First-principles data

Calculations on Cu₂CoSn [R3m] (at 2.5 GPa) with GGA-PBEsol yield a N(E) within ~0.2 eV of EF of 0.867 states/eV per atom, a spin polarization near the Fermi level of -57.23 % and a maximum local spin moment of 1.321 μB.

Calculations on Mo2GaC [R-3m] with HSE yield a N(E) within ~0.2 eV of EF of 0.777 states/eV per atom and a mean Fermi speed of 4.504 10⁵ m/s.

Calculations on KVHFI₂ [Pmmm] with TASK yield a N(E) within ~0.2 eV of EF of 0.587 states/eV per atom, a spin polarization near the Fermi level of 100 % and a maximum local spin moment of 2.153 μB.

Calculations on Ti₂Pt₃Ni₃ [Pmmm] with M11-L (remark: doubtful: the average over energy may be far from the value at the Fermi level itself, and can even change the other way) yield a N(E) within ~0.2 eV of EF of 0.689 states/eV per atom.

With GGA-PBEsol, we obtain for In4NSb3 [I222] (remark: doubtful: the k-mesh, or the interpolation on it, may be too coarse) a N(E) within ~0.2 eV of EF of 0.479 states/eV per atom.

With r2SCAN+rVV10, we obtain for NiAs-type IrSn [P63/mmc] a N(E) within ~0.2 eV of EF of 0.365 states/eV per atom and a mean Fermi speed of 8.361 10⁵ m/s.

With HSE, we obtain for TaW₅Mo [Fmm2] (-3% isotropic strain within the (001) plane) a N(E) within ~0.2 eV of EF of 0.312 states/eV per atom, an E_strained − E_unstrained of 48.91 meV per atom and a half-trace of the in-plane stress tensor (compression negative) of -17.54 GPa.

Calculations on Mo₂WAl [P4/mmm] with SCAN yield a N(E) within ~0.2 eV of EF of 0.800 states/eV per atom and a mean Fermi speed of 3.637 10⁵ m/s.